Q: What does r2SCAN+rVV10 give for a nanosheet of GeSb₂Se₄ [R3m, rhombohedral] (layer number N = 1) (remark: doubtful: it includes the strain energy of another functional's geometry)?
A: The formation energy is -0.2 eV/atom.

Task: estimate the GGA-PBEsol result for oxygen-site nitrogen (N_{O}) (next to 1 Ga and 3 In) in GaInO₄Zn [R3m, rhombohedral] (1 out of 16).
Answer: substitution energy 5.0 eV

Q: What does GGA-PBE give for the (100) surface of Ca₅Sr [C2/m, monoclinic] (9.7 Å thick layer)?
A: The surface energy is 0.4 J/m2.

Q: What does GGA-PBEsol give for the (11-20) surface of GaAl2AsSb2 [P3m1] (4.3 Å film)?
A: The electron affinity is 3.5 eV.